tetragonal ZrTa2Nb3 (P4/mmm) was studied in r2SCAN, where its average Zr Bader charge equals 0.72 e, its average Ta Bader charge equals -0.14 e and its average Nb Bader charge equals -0.15 e.
Within r2SCAN, monoclinic Cs2Rb3NpO6 (C2/m) is found to have an average Bader volume of Cs of 33.9 Å³, an average Bader volume of Rb of 27.6 Å³, an average Bader volume of Np of 13.4 Å³ and an average Bader volume of O of 17.0 Å³.